| formula | system | functional | remark | mean optical permittivity |
|---|---|---|---|---|
| vacancy-compensated Ca-doped Hf0.75Zr0.25O2 (monoclinic, P21/c) with 3.12% Ca on cation sites and 1.56% vacancies on O sites | relaxed lattice parameters and positions (zero stress), one Hf23Zr8CaO63 SQS, no configurational averaging | r2SCAN+rVV10 | not checked against measurements | 4.60 |
| P42/nmc tetragonal ZrO2, Ca on 6.25% of cation sites, compensating O vacancies on 3.12% of O sites | on a (001) polar-phase template at +2% epitaxial strain, in its own energetically favored orientation, one Zr30Ca2O62 quasirandom configuration | r2SCAN+rVV10 | not checked against measurements; the tetragonal cell is distorted, and is tetragonal only on average | 4.93 |